Simulation summary

When Sr3Ge2B6O16 (space group P-1) is calculated with an estimate of Eu²⁺'s light (r2SCAN+U ΔSCF and a learned potential's force constants, scaled to measurement), the predicted 5d → 4f emission energy Eem of Eu²⁺ is 2.37 eV.